DFT results

| compound | space group | theory | enthalpy of formation [eV per atom] |
|---|---|---|---|
| Ru2IrPt2Au2 | #139 | DFT (r2SCAN) | 0.02 |